Task: estimate the DD-PBE0 result for an interstitial O2 molecule in amorphous In-Zn oxide (In:Zn = 1:2) (remark: a learned potential made the glass; not checked against measurements, and a related check on crystals missed).
Answer: standard deviation of the (0/-2) charge transition level across sites adjacent to voids 0.22 eV and standard deviation of the (0/-1) charge transition level across sites adjacent to voids 0.37 eV

Q: What does collision theory for hard spheres 5 Å across give for the gas-phase oxidative addition Ir(C2H4)(acac) + SiH2Cl2 → Ir(SiH2Cl)(C2H4)(acac)Cl (acac: acetylacetonate) (remark: not checked against measurements; no saddle was found, and the real rate may be far lower; may be far slower at low pressure)?
A: The upper-bound log₁₀[k∞(100 °C)/(cm³ molec⁻¹ s⁻¹)] is -9.6, the upper-bound log₁₀[k∞(200 °C)/(cm³ molec⁻¹ s⁻¹)] is -9.5, the upper-bound log₁₀[k∞(300 °C)/(cm³ molec⁻¹ s⁻¹)] is -9.5 and the upper-bound log₁₀[k∞(400 °C)/(cm³ molec⁻¹ s⁻¹)] is -9.5.

Q: What does HISS give for a Si dangling bond (backed by three O) with added NH2 near the interface of SiO2 on Si0.75Ge0.25(110) strained to Si (4.3 Å deep in a-SiO₂, measured from interface 2) (remark: one site in one model; the site was built around H, so may be tight; a lower structure may be missing; not checked against measurements)?
A: The NH₂ binding energy (positive = bound) vs. the free radical, charge state 0 before and after is 5.09 eV, the NH₂ dissociation energy to the free NH₂ radical, Fermi level at the valence-band edge of Si₀.₇₅Ge₀.₂₅ is 4.30 eV, the binding energy (positive if bound) relative to a free NH₂ radical, Fermi level at mid-gap of Si₀.₇₅Ge₀.₂₅ is 4.88 eV and the ΔEb (positive if bound) relative to a free NH₂ radical for EF = E_CBM(Si₀.₇₅Ge₀.₂₅) is 5.09 eV.

Q: What does HSE06 give for a substitutional niobium impurity at the indium site in tetragonal ordered In₀.₅Al₀.₅P (P-4m2)?
A: The spectral width of the emission at T = 300 K (e⁻ capture, initial q = +1) is 0.23 eV.

Q: What does HSE06 give for a substitutional carbon impurity at the nitrogen site adjacent to hydrogen in an interstitial position in sinoite (Si₂N₂O) (ground-state configuration in each charge state) (remark: not checked against measurements)?
A: The algebraically smallest eigenvalue of Pij, the elastic dipole tensor, in the 0 charge state (positive if the crystal expands) is 0.0 eV, the second-largest principal component of the elastic dipole tensor for charge state 0 (positive if the defect expands the lattice) is 2.4 eV and the maximum eigenvalue of the elastic dipole tensor Pij for q = 0 (positive = expansive) is 4.3 eV.

Q: What does r2SCAN give for an O atom (neighbours Zn at 1.85 Å (which has 3 O), Zn at 2.01 Å (4 O), Zn at 2.07 Å (4 O), In at 2.09 Å (5 O); 3.67 Å from the defect) at an O vacancy (charge +2; the missing O was bonded to 1 In and 2 Zn; nearest metals Zn at 2.0 Å, In at 2.1 Å, Zn at 2.4 Å, Zn at 3.4 Å and Zn at 3.4 Å) in amorphous In-Zn-O with In:Zn = 1:1 (remark: not checked against measurements; a learned potential made the glass; includes a lasting rearrangement of the glass; without the cell's charged background, about 0.2 eV higher per unit of positive charge; with the core hole its sign may differ)?
A: The O 1s binding energy shift without final-state effects, relative to the O average in the defect-free film is 0.59 eV and the initial-state chemical shift of the O 1s XPS binding energy from the same atom's defect-free value is 0.51 eV.

Task: estimate the harmonic transition-state theory on optB88-vdW//rev-vdW-DF2 result for the reaction Mo((CH3)3CN)2(N(CH3)2)2* + H* → Mo((CH3)3CN)2(N(CH3)2)* + HN(CH3)2* on Si-terminated Mo5Si3(110) (remark: the same calculation in rev-vdW-DF2 missed its lab check on barriers; the saddle is only one stage's, and another may be higher; DFT didn't follow the whole path).
Answer: log₁₀(k1/s⁻¹), forward step, per site with θ = 1 for each adsorbed reactant, T = 200 °C -2.4, log₁₀(k1/s⁻¹), forward step, per site with θ = 1 for each adsorbed reactant, T = 300 °C 0.4, log₁₀(k1/s⁻¹), forward step, per site with θ = 1 for each adsorbed reactant, T = 400 °C 2.3 and log10 of the reverse reaction rate per site in s⁻¹ at unit coverages and 300 °C -2.7

Task: estimate the HSE06 result for a substitutional beryllium impurity at the silicon site adjacent to a substitutional fluorine impurity at the carbon site in 4H-SiC (4H polytype, charge 0, spin 1/2, on the hexagonal site of Si and the quasi-cubic site of C, about C1 symmetry, nucleus: Si with 4 C at 1.84 to 1.91 Å, 3.12 Å from the atom with the most spin) (remark: this charge is never the stable one; the isotropic part lacks core polarization).
Answer: eigenvalue of A(²⁹Si) closest to zero -73.6 MHz, intermediate-magnitude principal value of the ²⁹Si hyperfine tensor -73.8 MHz and largest-magnitude principal value of the ²⁹Si hyperfine tensor -77.7 MHz

Q: What does DD-PBE0 on HSE06 geometries give for tin on a lattice site adjacent to tellurium on a lattice site in diamond cubic Si (Fd-3m) (charge +1, spin 1/2, about C3v symmetry, nucleus: Si with 4 Si at 2.35 to 2.36 Å, 3.62 Å from the atom with the most spin, mean of 6 alike) (remark: probably depends on the cell's size; the isotropic part lacks core polarization)?
A: The ²⁹Si Fermi contact term is -9.07 MHz and the anisotropic part b of the silicon-29 hyperfine interaction (where A∥ = a + 2b) is -0.42 MHz.

Q: What does r2SCAN give for a substitutional boron impurity at the indium site adjacent to hydrogen in an interstitial position in zinc-blende InP (charge +1, C3v symmetry, local vibrational mode: the 7th highest of 10, mostly of atoms other than the defect's H and B, 2-fold degenerate, in a phonon gap) (remark: its lab check passed, but had no case like this)?
A: The wave number within the harmonic approximation is 253 cm^-1.

Q: What does PBE0-D3(BJ)/SMD//B3LYP-D4 give for the oxidative attack of the ClO⁻ ion in water on the Si–Si bond of SiH₂-Si at a (100)-type edge of the hydrogen-terminated Si10 cage model of silicon (with 3 extra water molecules treated explicitly, 1 mol L⁻¹ etchant, oxidation via a multistep mechanism) (remark: this method missed its lab check; only the oxidant's O transfer was searched, and its Cl transfer may be much faster)?
A: The maximum Gibbs energy rise from the reactants or any minimum to a later transition state at 25 °C is 52.8 kJ mol⁻¹ and the lg(k/s⁻¹) per bond from Eyring theory at 25 °C and c(etchant) = 1 mol/L is 3.6.

Task: estimate the r2SCAN+rVV10 result for Si_Se point defect in suspended monolayer 1T-SnSe₂ (remark: the same atoms are lower as another defect; such values missed their lab check).
Answer: trap level Et − Ev (2+/+) 0.23 eV, trap depth Ec − Et (2+/+) 0.87 eV and (+2/+1) charge transition level relative to the vacuum level -6.11 eV

Q: What does harmonic transition-state theory on rev-vdW-DF2 give for the Si₂H₆* → SiH₃SiH₂* + H* step on an Rh(111) slab with 2.5 Me-amd per nm² already adsorbed (1.57 nm² cell, Me-amd: N,N'-dimethylacetamidinate) (remark: this method missed its lab check on clean surfaces' barriers; it may split as it lands; the saddle has no imaginary mode on a rigid slab; the saddle is mainly another motion than the bond's breaking; further bonds break past the saddle)?
A: The log10 kf(200 °C) in s⁻¹ is 9.3, the log10 kf(300 °C) in s⁻¹ is 9.7 and the log10 kf(400 °C) in s⁻¹ is 10.0.

Q: What does HSE06 (relaxed in HSE06) give for N on O's site in amorphous Ga-Zn oxide (Ga:Zn = 2:1) (at an O site originally bonded to Ga at 1.94 Å, Zn at 1.97 Å, Zn at 1.98 Å, Ga at 2.13 Å) (remark: a learned potential made the glass; not checked against measurements, and a related check on crystals missed; the RPA puts such levels lower in energy; one site in one model; includes a lasting rearrangement of the glass)?
A: The trap depth Ec − Et (+/-) is 1.68 eV.

Task: estimate the G0W0@ωB97X-D3(BJ)//ωB97X-D3(BJ) result for gaseous CrOF3 (name: trifluorooxochromium) (remark: not checked against measurements).
Answer: binding energy of occupied level 7, counted from the highest, with levels of like energy grouped 17.2 eV, binding energy of occupied level 8, counted from the highest, with levels of like energy grouped 17.5 eV, binding energy of occupied level 9, counted from the highest, with levels of like energy grouped 17.7 eV, binding energy of occupied level 10, counted from the highest, with levels of like energy grouped 31.1 eV, binding energy of occupied level 11, counted from the highest, with levels of like energy grouped 36.8 eV and binding energy of occupied level 12, counted from the highest, with levels of like energy grouped 37.2 eV

Task: estimate the LAK with a full core hole on r2SCAN geometries result for a random O atom in amorphous mixed oxide of indium, gallium and zinc in the atomic proportions 10:1:1 (no defects introduced) (remark: such values missed their lab check; a learned potential made the glass).
Answer: mean O K-edge absorption onset over 56 sites (cross-section threshold 0.25 Mb, 1 eV broadening, calibrated to the measured ZnO peak) 531.47 eV, O K-edge onset (σ = 0.25 Mb, 1 eV broadening, calibrated to expt. ZnO peak, min. of 56 sites) 530.81 eV, 56-site maximum of the O K-shell photoabsorption threshold Eth (0.25 Mb crossing, 1 eV smearing, calibrated to the experimental ZnO peak position) 532.30 eV, 1σ width of the distribution of O K-edge absorption onset energies over 56 sites 0.39 eV, mean O K-edge onset energy of the 5 sites coordinated by 2 In and 1 Ga (at a cross section of 0.25 Mb, 1 eV broadening, aligned to the experimental ZnO peak) 531.52 eV and mean O K-edge onset energy of the 3 sites coordinated by 2 In and 1 Zn (at a cross section of 0.25 Mb, 1 eV broadening, aligned to the experimental ZnO peak) 530.99 eV

Q: What does r2SCAN give for wurtzite GaN with 33.3% Lu on the cation sublattice ((0001) layer, 0% biaxial strain, one quasi-random Ga₃₂Lu₁₆N₄₈ structure, lowest polarization-inversion path found with no constraint on the path, 48 formula units) (remark: not checked against measurements)?
A: The ΔEsw (switching barrier) is 68.8 meV per formula unit.

Q: What does r2SCAN-D4/SMD//B3LYP-D4 with no outer waters give for the aqueous conversion of [Sn(C6H4O2)(OH)3(H2O)]⁻ (octahedral, singlet, ligand bound by 2 phenolic O) to [Sn(C6H4O2)(OH)3]⁻ (trigonal bipyramidal, singlet, ligand bound by 2 phenolic O) (balanced by liquid water; ligand, in any protonation state: catecholate) (remark: not checked against measurements)?
A: The ΔG⦵ at 25 °C is 6.5 kJ mol⁻¹.

Task: estimate the PBEsol on rescaled r2SCAN geometries result for the Co-Cl pair (Co on Cu's site and Cl on Cu's site) in Cu (Fm-3m) (108-site supercell, 3.60 Å apart, on lattice sites 3.57 Å apart, sharing 4 host neighbours) (remark: the same calculation in r2SCAN missed its lab check on indium's pairs in Cu and Ag).
Answer: binding energy Eb (positive values indicate an attractive interaction) -0.046 eV

Task: estimate the RPBE//r2SCAN+rVV10 result for the reaction La(PF3)* + 3 Cl* → La vacancy + LaCl3(PF3)(g) at a top La atom (originally bonded to 8 Cl) on LaCl3(10-10) (1.96 nm² cell) (remark: not checked against measurements).
Answer: etch product desorption energy 2.04 eV

Q: What does HSE06-D3(BJ) on r2SCAN+rVV10 geometries give for the AbbA BccB → AbbA CaaC sliding transition in GaSe-type Ga₂SeTe bilayers with Se faces at the interface (Te-Ga-Ga-Se below, Se-Ga-Ga-Te above) (atomic planes listed from the bottom, A/B/C for anions and a/b/c for cations) (remark: not checked against measurements)?
A: The change in the electrostatic potential offset (upper vacuum plateau minus lower) is 11.6 mV and the magnitude of ΔP_2D/2 on switching (out-of-plane dipole per unit area) is 0.051 pC/m.

Q: What does r2SCAN-D4//ωB97X-D3(BJ) give for the product complex of the gas-phase protolysis SiF4 + CH3C(O)OH → SiF3OC(CH3)(O) + HF (singlet) (remark: not checked against measurements)?
A: The ΔH(298 K) relative to separated reactants is 19.8 kJ mol⁻¹.

Task: estimate the r2SCAN result for an O atom (bonded to 1 In, 1 Ga and 1 Zn; to 1 In, 2 Ga and 1 Zn without the defect; 3.26 Å from the defect) at an O vacancy holding one H (charge -1; as H on metal; the missing O was bonded to 1 In, 1 Ga and 1 Zn; nearest metals Zn at 1.7 Å, Ga at 1.9 Å, In at 2.6 Å, Ga at 3.0 Å and Ga at 3.4 Å) in amorphous mixed oxide of indium, gallium and zinc in the atomic proportions 1:2:1 (remark: not checked against measurements; a learned potential made the glass; it may ionize in a larger cell; metals trap two of the electrons, and in HSE06 such forms are almost never as stable as charge +1; without the cell's charged background, about 0.2 eV higher per unit of positive charge; with the core hole its sign may differ).
Answer: O 1s binding energy shift without final-state effects, relative to the O average in the defect-free film -0.36 eV and initial-state chemical shift of the O 1s XPS binding energy from the same atom's defect-free value -0.64 eV

Task: estimate the r2SCAN result for a substitutional carbon impurity at the silicon site adjacent to a substitutional carbon impurity at the silicon site in beta-Si₃N₄ (spin-polarized, total moment 0 μB at charge state 0 and 1 μB at charge state -1, not the lowest-energy structure but a metastable one at charge state 0) (remark: one charge is never the lowest (negative U); the pair isn't bound at some charges; this method missed its lab check).
Answer: acceptor ionization energy (0/-) 2.31 eV and trap depth Ec − Et (0/-) 2.68 eV